DFT results

Na5Ca5Au2O4 (space group R-3m) was studied in r2SCAN, where its ρ_calc equals 3.79 g/cm3, its E_hull (compound itself excluded from the hull) equals 104 meV atom⁻¹, its cohesive energy equals 3.79 eV per atom and its N(EF) equals 0.21 per eV per atom.

Within PBEsol, SrRhPb3 (space group P4/nmm) is found to have a ρ_calc of 9.58 g/cm3 and a N(EF) of 0.43 per eV per atom.